DFT results

When a neutral V$_\text{N}$ center (site 1 of 3) in Zr$_{7}$C$_{2}$N$_{5}$ (P$\bar{1}$) (28 atoms per supercell) is calculated with DFT (r2SCAN), the DOS near E$_{F}$ (about ±0.4 eV) is 0.286 states/eV per atom.
We ran r2SCAN+SOC on a Rh$_\text{Si}$ center in dihafnium silicide (I4/mcm) (1/8 substitution) and found that its DOS near E$_{F}$ (about ±0.4 eV) is 0.614 states/eV per atom.
When a Pd$_\text{Cu}$ center (next to 6 Co and 6 Cu) in Co$_{3}$Cu$_{5}$ (R$\bar{3}$m) (20% Pd doping) is calculated with v2-sregTM, the DOS near E$_{F}$ (about ±0.4 eV) is 0.687 states/eV per atom, the spin polarization near E$_{F}$ is -53.52 %, the net spin magnetisation per cell is 5.487 Bohr magnetons and the maximum local spin moment is 1.829 Bohr magnetons.
We ran hybrid DFT (HSE06) on Ga substituting for Cd in Y2CdGe2 (P4/mbm) (1 in 6) and found that its DOS near E$_{F}$ (about ±0.4 eV) is 0.231 states/eV per atom.
When copper germanium telluride (Cmc2$_{1}$) is calculated with DFT-PBEsol, the DOS near E$_{F}$ (about ±0.4 eV) is 0.303 states/eV per atom.
We ran r2SCAN+D3(BJ) on a neutral O$_\text{i}$ center in Y$_{6}$ZrO$_{12}$ (R$\bar{3}$) (38 atoms per supercell) and found that its DOS near E$_{F}$ (about ±0.4 eV) is 0.665 states/eV per atom.
When a neutral V$_\text{Pd}$ center (site 3 of 4) in LaHf$_{2}$Pd$_{9}$ (P4/mmm) (24 atoms per supercell) is calculated with DFT (r2SCAN), the DOS near E$_{F}$ (about ±0.4 eV) is 0.133 states/eV per atom.
When a neutral V$_\text{Cu}$ center (site 3 of 5) in Cu$_{14}$InGa (P4/mmm) (32 atoms per supercell) is calculated with DFT-PBEsol, the DOS near E$_{F}$ (about ±0.4 eV) is 0.305 states/eV per atom.
We ran hybrid DFT (HSE06) on a neutral In vacancy (10-fold site) in In5Al (Fmmm) (24-atom cell) and found that its DOS near E$_{F}$ (about ±0.4 eV) is 0.426 states/eV per atom.
We ran MS2 on Al$_{8}$Ge (I4/mmm) (remark: doubtful) and found that its DOS near E$_{F}$ (about ±0.4 eV) is 0.435 states/eV per atom.
We ran GFN1-xTB (tight binding) on a Sb$_\text{Se}$ center (site 1 of 3) in Nb$_{2}$W$_{2}$S$_{5}$Se$_{3}$ (Pm) (1/6 substitution) and found that its DOS near E$_{F}$ (about ±0.4 eV) is 0.815 states/eV per atom.
We ran SOGGA on a neutral V$_\text{Sn}$ center (5-fold site) in Ba$_{2}$Mg$_{4}$Sn$_{3}$Ge (P$\bar{4}$m2) (30 atoms per supercell) and found that its DOS near E$_{F}$ (about ±0.4 eV) is 0.239 states/eV per atom.
We ran TPSS on Sc$_{3}$Ti$_{3}$FeSb$_{2}$ (P$\bar{6}$2m) and found that its DOS near E$_{F}$ (about ±0.4 eV) is 1.031 states/eV per atom, its spin polarization near E$_{F}$ is 7.16 % and its maximum local spin moment is 1.308 Bohr magnetons.
We ran r2SCAN+SOC on Hf substituting for Zr (14-fold site) in Zr3AlN (Cmcm) (1 in 18) and found that its DOS near E$_{F}$ (about ±0.4 eV) is 0.542 states/eV per atom.
When a neutral Li interstitial in NbSi4C5 (P3m1) (70-atom cell) is calculated with optB88-vdW, the DOS near E$_{F}$ (about ±0.4 eV) is 0.205 states/eV per atom.
We ran optB88-vdW on a neutral Al$_\text{Au}$ center (5-fold site) in La$_{2}$IrAu$_{3}$Al$_{4}$ (P$\bar{4}$m2) (30 atoms per supercell) and found that its DOS near E$_{F}$ (about ±0.4 eV) is 0.566 states/eV per atom.